With DFT-PBEsol, we obtain for the (101) surface of CaNi4Si2 in I4/mcm (10.1 Å film) a calculated band gap of 0.00 eV.
Calculations on a nanosheet of MgBi2F12 in P-1, #2 (number of layers: 2) with HSE12s yield a calculated band gap of 5.38 eV.
Calculations on the (101) surface plane of ordered Hf2Ge0.5Si0.5 in P4/mcc, #124 (film 8.1 angstroms in thickness) with DFT-r2SCAN yield a calculated band gap of 0.00 eV.
With HISS, we obtain for the (010) surface plane of strontium peroxide (SrO2) in C2/c, #15 (film 7.6 angstroms in thickness) a calculated band gap of 4.15 eV.
Calculations on the (100) surface of RbSnCl3 in P21/m (22.0 Å film) with r2SCAN+D3(BJ)-ATM yield a calculated band gap of 3.47 eV.
Calculations on the (010) surface plane of La3RuSn in P21/m, #11 (film 3.6 angstroms in thickness) with vdW-DF-C09 yield a calculated band gap of 0.00 eV.
Calculations on the (10-10) surface of Ca3PdIn3Sn2 in P-62m (13.1 Å film) with DFT-HSE06 yield a calculated band gap of 0.00 eV.
Calculations on the (110) surface plane of Fr2Se3 in Cmc21, #36 (film 19.5 angstroms in thickness) with r2SCAN+D3(BJ) yield a calculated band gap of 1.20 eV.
Calculations on the (100) surface plane of Mg5Zn4 in I4/mmm, #139 (film 8.7 angstroms in thickness) with BEEF-vdW yield a calculated band gap of 0.00 eV.
Calculations on the (100) surface of CaScTiPt2 in I-4m2 (13.1 Å film) with DFT-HSE06 yield a calculated band gap of 0.00 eV.
With r2SCAN+D3(BJ), we obtain for the (10-11) surface of Ca3N2 in P-3m1 (8.9 Å film) a calculated band gap of 1.10 eV. When bulk Ca3N2 (α, anti-bixbyite, Ia-3) is measured, the band gap is 1.55 eV.
With DFT-PBEsol, we obtain for CuGe3As4 in Pmn21 a calculated band gap of 0.00 eV.
With HISS, we obtain for Y2V2O7 in C2/m, #12 (remark: doubtful: the run may have ended in a false, metastable or unconverged electronic or spin state) a calculated band gap of 1.30 eV.
With DFT-PBEsol, we obtain for the (11-20) surface plane of diyttrium carbide (Y2C) in P-3m1, #164 (film 7.1 angstroms in thickness) a calculated band gap of 0.00 eV. Experimentally, bulk Y2C (R-3m) has a band gap of 0 eV (metallic, no gap).
With DFT-HSE06, we obtain for the (11-20) surface plane of Ni2CuIn2 in P3m1, #156 (film 8.4 angstroms in thickness) a calculated band gap of 0.00 eV.
With HISS, we obtain for a thin (001)-oriented layer of ZrIn2 (approx. thickness 14 Å, Al instead of the outermost In) a calculated band gap of 0.00 eV.